Calculated properties

Compound; Space group; Method; Result
MgH4C4O6; I222; r²SCAN; "average net Bader charge per Mg atom 1.78 e; average net Bader charge per H atom 0.38 e; average net Bader charge per C atom 1.12 e; average net Bader charge per O atom -1.29 e"
LiIn3Cl4; Pmn21; r2SCAN+rVV10; "average net Bader charge per Li atom 0.90 e; average net Bader charge per In atom 0.73 e; average net Bader charge per Cl atom -0.77 e"
C6H6IN; P32; r2SCAN+rVV10; "average net Bader charge per C atom 0.01 e; average net Bader charge per H atom 0.18 e; average net Bader charge per N atom -1.25 e; average net Bader charge per I atom 0.08 e"
tetragonal Mg5Te4S; I-4m2, #119; r2SCAN+rVV10; "average net Bader charge per Mg atom 1.62 e; average net Bader charge per Te atom -1.60 e; average net Bader charge per S atom -1.70 e"
hexagonal MgRh3Ga2; P6/mmm, #191; r²SCAN; "average net Bader charge per Mg atom 1.64 e; average net Bader charge per Rh atom -0.78 e; average net Bader charge per Ga atom 0.35 e"
wurtzite ZnTe; P63mc; r2SCAN+rVV10; "average net Bader charge per Zn atom 0.60 e; average net Bader charge per Te atom -0.60 e"
La5Pt2Ge5; C2/m; r²SCAN; "average net Bader charge per La atom 1.52 e; average net Bader charge per Pt atom -1.32 e; average net Bader charge per Ge atom -0.99 e"
hexagonal Zr5AgIn3; P63/mcm, #193; r²SCAN; "average net Bader charge per Zr atom 1.00 e; average net Bader charge per Ag atom -0.81 e; average net Bader charge per In atom -1.40 e"